DFT results

Formula; Symmetry; Theory; Result
AlHg2KS4; I222; r2SCAN+rVV10; "E above hull 33 meV/atom; cohesion energy 3.16 eV per atom; D_calc 4.91 g/cm³; energy of formation including the spin-orbit interaction -0.860 eV per atom"
NbV3Ru4; P4/mmm; DFT (r2SCAN); "fractional change in magnetic moment per fractional change in volume 10.7; modulus of hydrostatic compression 250 GPa"